Calculated properties

PBEsol predicts that RuWNbC3 [Amm2] has an electronic density of states near the Fermi level (within about 0.2 eV) of 0.286 states/eV per atom, a G_Hill of 221.4 GPa, an E_VRH of 550.5 GPa, a polarization-averaged intraband plasma energy of 3.030 eV, an orientation-averaged ρλ product of 19.84 10⁻¹⁶ Ω m² and a Poisson's ratio (Hill) of 0.243.